Compound & Space group & Case & Method & Remark & Result & expt. \\
\hline
(110)-oriented LaY2Cu surface & P4/mmm, #123 & d_slab = 4.9 Å & MACE-MPA-0 (machine-learned potential) & - & surface energy 0.7 J/m² & - \\
Ag2ZnGeSe3Te & Amm2, #38 & - & SCAN+rVV10 & - & density of states within about 0.4 eV of the Fermi level 0.250 states/eV per atom & - \\
(11-20)-oriented SrAl surface & R-3m, #166 & d_slab = 8.9 Å & r2SCAN meta-GGA & - & surface energy 0.7 J/m² & - \\
Ag2TlAlS4 & I-4, #82 & germanium incorporated on the aluminum sublattice (GeAl), 1 out of 4 & PET-OMat-S+D3(BJ) (machine-learned potential) & - & substitution energy 2.0 eV & - \\
MnFe5Ni6 & C2/m & - & r2SCAN meta-GGA & - & formation energy -0.1 eV per atom & - \\
(001)-oriented Ag2Cu7 surface & I4/mmm, #139 & d_slab = 15.2 Å & MACE-MPA-0 (machine-learned potential) & - & surface energy 0.7 J/m² & - \\
chalcostibite CuSbS2 & Pnma & V substituting for Sb, 1 in 8 & TPSSh & doubtful & calculated widest gap near the Fermi level 0.868 eV & CuSbS2 (Pnma): band gap 1.5 eV (direct, p-type) \\
WAlN2 & P3m1 & (11-20) surface, 7.5 Å film & MS-PBEl & doubtful: it includes the strain energy of another functional's geometry & surface energy 1.6 J/m² & - \\